DFT results

PET-OMat-S (machine-learned potential) gives Ba4Sn3Ge9 (Cm) (-0.8% uniaxial strain along [001]) an atomic volume of 27.1 Å^3/atom.
DFT (PBEsol) predicts that HfSc5Ru8In2 (P2/m) has an enthalpy of formation of -0.43 eV atom⁻¹.